First-principles data

normal As-As bond close to the interface between Al2O3 and the As-terminated In0.5Ga0.5As(001) surface, 1.2 Å below the upper Al2O3/As-terminated In0.5Ga0.5As(001) interface (interface 1), in the In0.5Ga0.5As by r2SCAN (remark: one site in one model; shallow levels aren't counted) → stable charge state for EF from EV to EC in In0.5Ga0.5As 0.00 e